DFT results

We ran DFT-PBEsol on a freestanding sheet of HfS2 (+3% uniaxial strain in its plane, at right angles to a shortest lattice vector) and found that its lowest zone-centre optic mode frequency (negative when imaginary) is 147.8 cm⁻¹.